Computed values

| Compound | Space group | Case | Theory | Computed E_gap [eV] |
|---|---|---|---|---|
| Zn2In2N3F | P-4m2 | - | hybrid DFT (HSE06) | 1.30 |
| tetragonal Li₂BeSiTe₄ | I4̄ | start: r²SCAN | GW (G₀W₀@r2SCAN) | 2.74 |